CHC adsorbed on δ-Ni$_{2}$Si(100) (b < a < c setting) with Ni termination by RPBE//rev-vdW-DF2 (remark: the same calculation in rev-vdW-DF2 missed its lab check) -> formation energy (against CH4(g) and H2(g)) 3.79 eV